Simulation summary

Task: estimate the r²SCAN result for a Fe_Ni center (site 3 of 3) in PdNi₃Si₄ (Pm, #6) (on 1 of 12 sublattice sites).
Answer: density of electronic states g(E) within roughly 0.4 eV on either side of the Fermi level 0.274 states/eV per atom

Task: estimate the SCAN result for a Ni_Li center in LiPt₂Sn (P6₃/mmc, #194) (on 1 of 8 sublattice sites).
Answer: density of electronic states g(E) within roughly 0.4 eV on either side of the Fermi level 0.462 states/eV per atom

Task: estimate the PBEsol result for a Hf_Ta center in tantalum(III) nitride (P6̄m2, #187) (25% Hf doping, -2.4% biaxial strain in the (0001) plane).
Answer: density of electronic states g(E) within roughly 0.4 eV on either side of the Fermi level 0.323 states/eV per atom

Task: estimate the revPBE result for a neutral As vacancy (6-fold site) in Ti2GaAs3 (P-6m2) (24-atom cell).
Answer: density of electronic states g(E) within roughly 0.4 eV on either side of the Fermi level 0.568 states/eV per atom

Task: estimate the r²SCAN result for a Ge_Sn center in Zr₂CSn MAX phase (P6₃/mmc, #194) (Ge doping level: 25%).
Answer: density of electronic states g(E) within roughly 0.4 eV on either side of the Fermi level 0.358 states/eV per atom

Task: estimate the r²SCAN result for Ga substituting for Si in beta-tin Si (I41/amd) (1 in 32).
Answer: density of electronic states g(E) within roughly 0.4 eV on either side of the Fermi level 0.348 states/eV per atom

Task: estimate the r2SCAN+rVV10 result for Mg₂Y₃Lu (C2, #5).
Answer: density of electronic states g(E) within roughly 0.4 eV on either side of the Fermi level 1.198 states/eV per atom

Task: estimate the PBEsol result for a nanosheet of NbWS₄.
Answer: density of electronic states g(E) within roughly 0.4 eV on either side of the Fermi level 0.426 states/eV per atom

Q: What does LAK give for Ti3VO8 (Cmmm) (remark: doubtful)?
A: The density of electronic states g(E) within roughly 0.4 eV on either side of the Fermi level is 0.108 states/eV per atom and the spin polarization near the Fermi level is 97.68 %.

Q: What does PBEsol give for Li₄NiHg₂Sn (R3m, #160)?
A: The density of electronic states g(E) within roughly 0.4 eV on either side of the Fermi level is 0.354 states/eV per atom.

Q: What does PBE give for a neutral Al-on-Cu antisite in TiCuAl4 (Cmmm) (24-atom cell)?
A: The density of electronic states g(E) within roughly 0.4 eV on either side of the Fermi level is 0.520 states/eV per atom.

Q: What does r2SCAN+rVV10 give for a Bi_Ta center (next to 3 S and 3 Se) in TaWS₂Se₂ (P3m1, #156) (on 1 of 6 sublattice sites)?
A: The density of electronic states g(E) within roughly 0.4 eV on either side of the Fermi level is 0.290 states/eV per atom.